Simulation summary

[DFT (r2SCAN)] Y₆BS₅ (C2/m): unit-cell parameter a = 6.767 angstrom, lattice parameter b = 11.71 angstrom, c = 6.765 angstrom, theoretical density = 4.630 g/cm3, mean nearest-neighbour (NN) spacing = 2.663 angstrom, ∠(a, c) of the conventional cell = 109.5 degrees
[DFT (r2SCAN)] HfPd₂Cu (Pmmn), Nb(Hf) defect, 1 in 8: unit-cell parameter a = 4.566 angstrom, lattice parameter b = 5.536 angstrom, c = 4.813 angstrom, ⟨d⟩ from the doped site to its 12 NNs = 2.763 angstrom, relative variation of the volume per atom = -0.588 %
[DFT (r2SCAN)] WC-type molybdenum mononitride (P6̄m2), Sb(Mo) defect, 5.56% Sb: unit-cell parameter a = 2.880 angstrom, c = 2.883 angstrom, ⟨d⟩ from the doped site to its 6 NNs = 2.371 angstrom, relative variation of the volume per atom = 2.783 %
[DFT (PBEsol)] In₈P₃As₂Sb₃ (Cm): unit-cell parameter a = 7.551 angstrom, lattice parameter b = 4.360 angstrom, c = 28.71 angstrom